Calculated properties

We ran a collision-limit estimate on ωB97M-V//PBE0-D3(BJ) with Lindemann falloff on the gas-phase reaction Rh(hfac)(CO)2 → Rh(CO)2 + hfac (hfac: hexafluoroacetylacetonate) (remark: not checked against measurements) and found that its log10 of an upper bound on the rate constant in s⁻¹ (300 °C, in 100 Pa of N2) is -17.0. We ran PBEsol ΔSCF on r2SCAN+rVV10 geometries on a surface Ga atom (bonded to 6 O; 3.2 Å below the surface's top heavy atom; one of 4 alike) of (010)-oriented β-Ga2O3 with a hydroxylated surface (terminal OH: 5.8 × 10¹⁴ cm⁻², bridging OH: 5.8 × 10¹⁴ cm⁻²) (remark: its lab check passed, but had no case like this) and found that its core-level Ga 2p3/2 binding-energy shift (relative to the substrate's own line) is 0.01 eV. We ran ωB97M-V//ωB97X-D3(BJ) on gaseous W(CO)2(NO) (name: dicarbonyl(nitrosyl)tungsten) (remark: not checked against measurements) and found that its vertical ionization energy is 7.21 eV, its adiabatic ionization energy is 6.78 eV and its vertical electron affinity is 1.72 eV. When the gas-phase dissociative ionization e⁻ + GaH2(NMe2) → GaH(NMe2) + H⁺ + 2 e⁻ is calculated with PBE0-D3(BJ)//ωB97X-D3(BJ) (remark: not checked against measurements), the thermochemical threshold energy at 0 K is 16.98 eV. When a free-standing (100) film of 2 cation layers cut from cubic (Fm-3m) ZrO2 (bare, held to its symmetry) is calculated with one-shot HSE06 on r2SCAN+rVV10 orbitals and geometries (remark: this method missed its lab check; keeps its phase only while its symmetry is held; the k-mesh can miss a band edge), the ionisation energy (from the bulk band edge, mean of both faces) is 9.16 eV. When Si3H8/CoSi2(111) (Si-terminated) is calculated with r2SCAN+rVV10//rev-vdW-DF2 (remark: the same calculation in rev-vdW-DF2 missed its lab check on binding energies; an adsorbed state has a lower form, perhaps behind a barrier), the harmonic free energy of adsorption at 10 Pa (200 °C) is 0.74 eV, the harmonic free energy of adsorption at 10 Pa (300 °C) is 0.99 eV and the harmonic free energy of adsorption at 10 Pa (400 °C) is 1.23 eV. We ran ωB97M-V//ωB97X-D3(BJ) on the gas-phase electron–CHClI2 collision process yielding the CHClI⁺ fragment ion, a neutral I atom and 2 free electrons and found that its thermochemical threshold energy at 0 K is 9.81 eV. When the gas-phase ion-pair formation e⁻ + GaCl2(NMe2) → GaCl(NMe2)⁺ + Cl⁻ + e⁻ is calculated with B2GP-PLYP-D3(BJ)//ωB97X-D3(BJ) (remark: not checked against measurements), the thermochemical threshold energy at 0 K is 8.00 eV. We ran r2SCAN+rVV10 on the reaction O-InMe(dmp)* + H2O → O-In(OH)(dmp)* + CH4 (co-reactant's ligand exchange; following O-H* + InMe2(dmp) → O-InMe(dmp)* + CH4; the grafted In is bonded to two O of the surface; dmp = 3-dimethylaminopropyl) on amorphous InGaZnO4 with a surface OH density of 6.9 nm⁻² (periodic cell with a 1.16 nm² cross section) (remark: one patch of a glass that a learned potential made) and found that its zero-point correction to the activation barrier (from the adsorbed state) is -0.18 eV, its zero-point correction to the transition-state energy (relative to the separated reactants) is -0.05 eV, its zero-point correction to the adsorption energy before reaction is 0.13 eV and its zero-point correction to the reaction energy (from the separated reactants to the separated products) is 0.04 eV. When the Ruddlesden–Popper (RP) compound Ba3Ti2O7 (stress-free, space group Fmm2, the ideal Ruddlesden-Popper cell's axes a ≤ b, single domain at 0 K and fixed strain) is calculated with r2SCAN+rVV10 with PBEsol's Born charges and ε∞ (remark: this method missed its lab check; functionals disagree over twofold along one direction; functionals disagree on how polar it is; the cell is polar, so this may be a frozen ferroelectric's response), the static permittivity along a is 57.4, the static permittivity along b is 57.4 and the static permittivity along c is 27.6. When Si3H8 adsorbed on amorphous Si3N4 film surface with NH2 and NH site densities of 4.3 and 4.3 nm⁻², respectively (lateral cell area: 1.16 nm²) is calculated with optB88-vdW//r2SCAN+rVV10 (remark: not checked against measurements; one patch of a glass that a learned potential made; the slab has a lower form), the molecular adsorption energy (negative if bound) is -0.70 eV. We ran transition-state theory on rev-vdW-DF2//r2SCAN+rVV10 on acetic acid adsorbed on bare copper(111) (lateral cell area: 0.88 nm²) (remark: this method missed its lab check on desorption) and found that its Arrhenius activation energy of molecular desorption (250 °C) is 0.39 eV, its log10 of the rate constant of molecular desorption in s⁻¹ (150 °C) is 11.4, its log10 of the rate constant of molecular desorption in s⁻¹ (250 °C) is 12.3 and its log10 of the rate constant of molecular desorption in s⁻¹ (350 °C) is 12.9. When a CuInP2S6-type monolayer of CuInP2Se6 (relaxed from a polar start, dipole pointing up) is calculated with DFT (r2SCAN) (remark: the same calculation in r2SCAN+rVV10 missed its lab check; another form is lower than the polar one), the height of the mobile cation above the layer's middle is 1.345 Å. We ran harmonic transition-state theory on optB88-vdW//rev-vdW-DF2 on *Mo(HF)NF3 → *MoNF3 + *HF on β-Mo2N(001) (Mo/N-terminated) (remark: the same calculation in rev-vdW-DF2 missed its lab check on barriers) and found that its log10 of the forward rate constant in s⁻¹ (200 °C) is 10.5, its log10 of the forward rate constant in s⁻¹ (300 °C) is 11.0 and its log10 of the forward rate constant in s⁻¹ (400 °C) is 11.3. We ran rev-vdW-DF2 on HCHO on the (111) surface of iridium precovered with 13.6 fluorine atoms per nm² (simulation cell of 1.03 nm² in the surface plane) and found that its net Bader charge on the adsorbate is 0.25 e, its work function change on adsorption is -1.05 eV and its highest harmonic wavenumber of the adsorbate is 3032 cm-1. We ran LAK on r2SCAN geometries on an O atom (bonded to 3 In and 1 Zn; 3.69 Å from the defect) at an O vacancy (charge 0; the missing O was bonded to 4 In; nearest metals In at 1.7 Å, In at 1.9 Å, In at 2.4 Å, In at 2.7 Å and In at 3.5 Å) in amorphous mixed oxide of indium, gallium and zinc in the atomic proportions 4:1:1 (remark: such values missed their lab check; a learned potential made the glass) and found that its quadrupole coupling C_Q of ¹⁷O is -3.55 MHz. We ran PBEsol ΔSCF on r2SCAN+rVV10 geometries on an O atom (in C5H7O2; bonded to C, and to Al of the surface; O-C 1.37 Å, O-surface Al 1.75 Å) of reacted acetylacetone (enol) (split into C5H7O2 (on Al and N) and H (on N)) on clean AlN(10-10) surface (coverage = 1.08/nm2) (remark: not checked against measurements; other products may be lower) and found that its core-level O 1s binding-energy shift (relative to O bonded to C in gaseous Hacac) is -1.27 eV. We ran r2SCAN + T-matrix and Boltzmann transport on an interstitial Zn atom in germanium-I (neutral charge state) (remark: this method missed its lab check; sensitive to a small gap between the defect's levels) and found that its lattice thermal conductivity at 300 K (1e17 defects/cm³) is 60.3 W/(m K), its lattice thermal conductivity at 300 K (1e18 defects/cm³) is 59.4 W/(m K), its lattice thermal conductivity at 300 K (1e19 defects/cm³) is 53.5 W/(m K), its lattice thermal conductivity at 300 K (1e20 defects/cm³) is 36.1 W/(m K) and its lattice thermal conductivity at 300 K (1e21 defects/cm³) is 15.5 W/(m K). We ran PBE0-D3(BJ)//ωB97X-D3(BJ) on the electron-impact fragmentation of C2HF5 gas into the anion CF3⁻ and the cation CHF2⁺ (parent molecule: pentafluoroethane) (remark: not checked against measurements) and found that its thermochemical threshold energy at 0 K is 11.14 eV. When the gas-phase ion-pair formation e⁻ + PH2(NH2) → PH2⁺ + NH2⁻ + e⁻ is calculated with r2SCAN-D4//ωB97X-D3(BJ) (remark: not checked against measurements), the thermochemical threshold energy at 0 K is 12.58 eV. We ran transition-state theory on optB88-vdW//r2SCAN+rVV10 on the reaction BuSH → SBu* + H* (by S-H scission, opening one of the surface's Si-O bonds; BuSH = butanethiol) on low-cristobalite SiO2(101) carrying 4.9 Si-H moieties per nm² (surface cell area 1.63 nm², p = 10 Pa) (remark: r2SCAN+rVV10 missed its lab check on sticking probabilities; with estimated vibrations) and found that its log10 of the rate constant of the reaction from the adsorbed state in s⁻¹ (250 °C) is -5.4. When Si at the coincidence interface of Ru(0001) with O-terminated α-quartz SiO2(0001) (one solute atom per 0.82 nm², matched at 13:4 surface cells, rotated by 13.9°, SiO2 strained by -0.9% and -0.9%) is calculated with DFT (r2SCAN) (remark: not checked against measurements; an idealized interface, with no sites tried inside the SiO2; a lower, rearranged form isn't counted; the fracture surfaces are metastable; the bare oxygen-rich face may have a lower form), the free-surface segregation energy from a substitutional site in bulk Ru (negative if bound) (solute on the Ru fracture surface) is -1.16 eV. We ran r2SCAN with HSE06 band edges on substitutional Cr on the Mg site in rock-salt magnesium monoxide (chemical potentials referenced to the elemental phases) (remark: not checked against measurements) and found that its formation energy with Fermi level in mid gap is 1.44 eV and its most stable charge with Fermi level in mid gap is 1 e. We ran RPBE on Th at the coincidence interface of Ir(111) with O-terminated α-quartz SiO2(0001) (one solute atom per 0.83 nm², matched at 13:4 surface cells, rotated by 13.9°, SiO2 strained by -0.4% and -0.4%) (remark: the same calculation in r2SCAN missed its lab check; an idealized interface, with no sites tried inside the SiO2; the partner has distorted; the fracture surfaces are metastable; the bare oxygen-rich face may have a lower form) and found that its Rice-Wang change in the work of separation per solute atom (negative if embrittling) (solute on the Ir fracture surface) is 2.97 eV. When the reaction AlMe3 → AlMe2* + Me* (AlMe3 = trimethylaluminium) at a full inhibitor layer of butanethiol (bound by BuSH → C4H9* + S* + ½ H2; 2.7 per nm²) on bare tungsten(110) (lateral cell area: 1.48 nm²) is calculated with rev-vdW-DF2//r2SCAN+rVV10 (remark: not checked against measurements; the inhibitors move aside, over an unknown barrier; the top may be a constrained point on the way into the layer), the transition-state energy (relative to the separated reactants) is 0.15 eV. When a freestanding (112) thin film (t = 1.09 nm) of niobium monophosphide (NbP) (space group I41md) ([11-1] transport at 300 K, 10 atomic planes, top and bottom surfaces differ, upper one terminated by Nb) is calculated with PBEsol on rescaled r2SCAN geometries (remark: not checked against measurements; functionals differ widely on its moments), the ballistic conductance per width is 2.39 G₀/nm, the ballistic conductance per cross-sectional area is 0.170 ×10¹⁵ S/m², the ratio to the bulk's ballistic conductance per area is 4.43 and the ratio to the bulk's conductivity (at the same constant relaxation time) is 2.45. We ran ωB97X-D3(BJ) on the transition state of the gas-phase ligand exchange Rh(C2H4)2(acac) + AlH3 → RhH(C2H4)2 + AlH2(acac) (singlet path, step 2 of 2; acac: acetylacetonate) and found that its Al-O distance (bond that the reaction forms) is 1.76 Å and its Al-O Mayer bond order (bond that the reaction forms) is 0.94. We ran r2SCAN + Boltzmann transport with a constant mean free path on the hafnium nickel phosphide Hf2NiP (space group P21/m) (crystal structure from r2SCAN, cell edges b, a, c in order of increasing length) (remark: this method missed its lab check; a component's sign depends on the scattering that is assumed; so anisotropic that a polycrystal's value can lie far from the mean) and found that its ordinary weak-field Hall coefficient at 295 K (negative if electron-like) (averaged over directions) is 2.62 ×10⁻¹⁰ m³/C. We ran r2SCAN-D4//PBE0-D3(BJ) on the gas-phase reaction SeH(OtBu) → Se + tBuOH (remark: not checked against measurements) and found that its reaction enthalpy at 298 K is 101.3 kJ/mol. When gaseous InCl2(OH) (name: dichloro(hydroxo)indium) is calculated with B2GP-PLYP-D3(BJ)//ωB97X-D3(BJ) (remark: not checked against measurements), the vertical ionization energy is 11.82 eV, the adiabatic ionization energy is 10.65 eV, the vertical electron affinity is 0.93 eV, the adiabatic electron affinity is 2.09 eV and the anion vertical detachment energy is 3.19 eV. When a freestanding (001)-oriented rutile GeO2 (P42/mnm) film 16 cation layers thick (bare surfaces) is calculated with r2SCAN+rVV10 (remark: this method missed its lab check), the change from the bulk in the spacing between cation layers 7 and 8 (counted from the surface, mean of both faces) is -1.1 % and the change from the bulk in the spacing between cation layers 8 and 9 (counted from the surface, mean of both faces) is 0.9 %. When antipolar orthorhombic (Pbca) ZrO2 with Y on 12.5% of the cation sites and compensating vacancies on 3.12% of the O sites, with the dopants filling adjacent cation planes in turn, normal to the polar phase's a axis (Zr28Y4O62 supercell, cell shape and volume relaxed to zero stress) is calculated with DFT-LDA, the shortest edge of the pseudocubic cell is 5.047 Å, the middle edge of the pseudocubic cell is 5.075 Å and the longest edge of the pseudocubic cell is 5.209 Å.